DFT results

## V4Fe4Bi3As (P-43m)
PBEsol results
enthalpy of formation: 0.03 eV atom⁻¹

## TiNbSi4 (#38), neutral V_Si center (site 3 of 4), vs. pure elements, 30 atoms/cell
vdW-DF-cx results
remark: doubtful: it includes the strain energy of another functional's geometry
formation enthalpy: 0.68 eV

## WMoSi4, (100) film, about 8 Å thick ({001} on the underlying tetragonal axes), with As for the outermost Si
r2SCAN results
vacuum work function: 4.89 eV

## ordered Zr0.75Ti0.25O2 (#121)
PBEsol results
remark: doubtful: the cell and its end members may not have kept one structure
mixing energy relative to ZrO2 and TiO2 in the P42/nmc structure: -23.63 meV per atom

## HfSe2, Ti_Hf center in a sheet, substitution level 1/12
PBE results
electron affinity (EA): 5.07 eV

## Li2GeTeO6 (#146)
PBEsol results
enthalpy of formation: -1.72 eV atom⁻¹

## AlB2-type TaB2 (#191), Nb_Ta center, 25% Nb doping
r2SCAN results
unit cell dimension a: 3.094 Å
c: 3.316 Å
average distance from the dopant site to its 12 nearest neighbors: 2.438 Å
volume change per atom: 0.242 %

## CdMgZnO3 (P1)
LDA results
remark: doubtful: it includes the strain energy of another functional's geometry
mixing energy relative to CdZn2O3 and CdMg2O3 in the R3 structure: 0.013 meV per atom

## Na2LiGa3S3Se3 (#157)
r²SCAN+D4 results
remark: doubtful: it includes the strain energy of another functional's geometry
mixing energy relative to LiGaSSe and NaGaSSe in the P3m1 structure: 10.51 meV per atom

## Mo2SSe3 (P-3m1), neutral S interstitial, 36-atom cell, from the pure elements
optB88-vdW results
remark: doubtful: it includes the strain energy of another functional's geometry
formation enthalpy: 2.15 eV

## O3-NaRhO2, (11-20) slab, 6.2 Å thin film
SevenNet-0+D3(BJ) (machine-learned potential) results
specific surface energy: 1.46 J m-2

## Sn2PbS3 (#164)
HSEsol results
remark: doubtful: the step to a band edge, which was taken from another method's bands, may not hold here
calculated energy gap: 0.00 eV

## Cs2Mg2Br3I3 (P-6m2)
PBE0@PBE results
calculated energy gap: 5.33 eV

## ordered Co2Hf0.5Zr0.5Si2 (#12), (010) slab, 7.5 Å thin film
PET-OMat-S (machine-learned potential) results
specific surface energy: 2.43 J m-2

## GeBi2Te4, neutral Bi-on-Te antisite (next to 3 Ge) in a sheet, under +1% of biaxial strain in its plane, 28-atom cell
PBEsol results
remark: doubtful
net spin magnetisation per cell: 0.323 μB
max. atomic spin moment ms: 0.030 μB

## Cd3S2Se (#156)
LAK results
calculated maximum gap around the Fermi energy: 1.467 eV
calculated energy separation between the highest filled and lowest empty states: 1.467 eV

## PbGeO4 (#65), (010) slab, 13.7 Å thin film
r2SCAN results
electron affinity (EA): 7.53 eV

## Ti3CN2 (P-3m1), (10-10) surface, 10.4 Å film
PBEsol results
specific surface energy: 3.38 J m-2

## ordered Mg0.6Zn0.4O (#71), (001) slab, 22.7 Å thin film
LDA results
remark: doubtful: it includes the strain energy of another functional's geometry
specific surface energy: 1.95 J m-2

## TiW7 (Cmmm), Ta substituting for W (site 1 of 4), 14.3% Ta
LDA results
density of electronic states g(E) within roughly 0.4 eV on either side of the Fermi level: 0.648 states/eV per atom

## PtNiTe2 (R3m), neutral Pt vacancy, under +1.5% of biaxial strain in the (0001) plane, 28-atom cell, from the pure elements
PBE results
remark: doubtful: it includes the strain energy of another functional's geometry
formation enthalpy: 0.98 eV

## Sn3Se2Te (#71), (100) slab, 4.4 Å thin film
PBEsol results
ionization energy: 4.42 eV

## rock salt PbS, (110) slab, 8.5 Å thin film
PBEsol results
electron affinity (EA): 3.30 eV
lab value: PbS (Fm-3m): electron affinity 4.6 eV (300 K)

## MnBi2Te4, sheet, under +0.8% of biaxial strain in its plane
PBEsol results
unit cell dimension a: 4.285 Å
vertical distance between the top and bottom atoms: 10.66 Å

## ordered ZnS0.5Te0.5 (#156), (11-20) slab, 8.1 Å thin film
PBE results
remark: doubtful: it includes the strain energy of another functional's geometry
specific surface energy: 0.10 J m-2

## CdSbS2Br (#12)
HSE06@PBE results
calculated maximum gap around the Fermi energy: 2.320 eV
calculated energy separation between the highest filled and lowest empty states: 2.320 eV

## TiNbRu2 (#123), (110) slab, 8.7 Å thin film
PBE results
mean nearest-neighbor separation: 2.632 Å
film thickness t from the outermost nuclear positions: 6.819 Å
minimum interatomic distance: 2.559 Å

## NiAl3 (Pnma), (010) surface, 3.7 Å film
PBEsol results
density of electronic states g(E) within roughly 0.2 eV on either side of the Fermi level: 0.834 states/eV per atom

## Hf4Ni4Pb3Si (#215)
SevenNet-0 (machine-learned potential) results
compression modulus: 139 GPa

## Hf5Te4 (#87), (001) slab, 7.6 Å thin film
PBE results
specific surface energy: 1.15 J m-2

## BiSbTe3, Si substituting for Bi in a sheet, 12.5% Si
PBEsol results
remark: doubtful
net spin magnetisation per cell: 0.424 μB
max. atomic spin moment ms: 0.053 μB

## Mn3Ir2Al3 (#187), Zn_Al center (9-fold site), 8.33% Zn doping
optB88-vdW results
remark: doubtful: the average over energy may be far from the value at the Fermi level itself, and can even change the other way
near-EF spin polarization: -15.98 %